DFT results

Crystal, Space group, Functional, V/N [Å³ per atom]
C15H17CuN5O, No. 4, r2SCAN+rVV10, 8.9